First-principles data

compound & symmetry & case & method & calculated energy gap [eV] \\
\hline
silver copper oxide (AgCuO) & Cmme, No. 67 & +3.6% strain applied along the [001] axis & hybrid DFT (HSE06) & 1.48 \\